r²SCAN run on TaBeB (space group P6₃/mmc, No. 194) finished: heat of formation = -0.71 eV atom⁻¹
r2SCAN+rVV10 run on Ta (space group Im-3m) finished: heat of formation = 0.00 eV atom⁻¹
r²SCAN run on Li₂MnN₂ (space group I4₁/amd, No. 141) finished: heat of formation = -0.36 eV atom⁻¹
PBE run on Cs₂CrO₃S (space group C2/m, No. 12) finished: heat of formation = -1.77 eV atom⁻¹
r2SCAN+U run on MgMnCl₄ (space group Fdd2, No. 43) finished: heat of formation = -1.87 eV atom⁻¹
r²SCAN run on MgPd₃H (space group Pm3̄m, No. 221) finished: heat of formation = -0.45 eV atom⁻¹
r2SCAN+rVV10 run on K₂MgHfSe₄ (space group P2/c, No. 13) finished: heat of formation = -1.56 eV atom⁻¹
PBE run on BeCdSi₂P₄ (space group I4̄, No. 82) finished: heat of formation = -0.27 eV atom⁻¹